[GGA-PBEsol] TiO2:P (anatase, 4 P in place of Ti plus 1 vacant Ti site per 12 f.u.), lowest arrangement found, stress-free, space group P1 (remark: not checked against measurements; the anatase cell is partly reconstructed): lowest zone-center optical phonon (35-atom cell, no LO-TO splitting) = 82 cm-1, highest zone-center optical phonon (35-atom cell, no LO-TO splitting) = 1165 cm-1